First-principles data

Within PBEsol, Ni3Si (space group Pm-3m) (-2.4% uniaxial strain along [110], other dimensions held) is found to have a calculated Eg of 0.00 eV. Measurements on unstrained Ni3Si (Pm-3m) find a band gap of 0 eV (metallic, no gap).

Hg1 Y1 (space group Pm3̄m, #221) was studied in PBEsol, where its Poisson's ratio (Voigt–Reuss–Hill average) equals 0.324, its longitudinal sound velocity vl (polycrystalline) equals 3.424 km s⁻¹, its polycrystalline shear wave velocity equals 1.748 km s⁻¹ and its elastic-constant Debye temperature TD equals 200.4 K.

Within PBEsol, Ca3 N1 Sb1 (space group Pm3̄m, #221) (+1.6% [001] uniaxial strain) is found to have a direction-averaged hole mass mh (harmonic mean) of 0.147 m_0, a G_VRH of 51.98 GPa, a Hill Young's modulus EH of 120.8 GPa, an energy relative to the unstrained structure of 2.127 meV/atom and a σ_uniaxial (tensile > 0) of 1.893 GPa.

In2 Ni3 S2 (space group R3̄m, #166) was studied in PBEsol, where its formation enthalpy equals -0.48 eV atom⁻¹.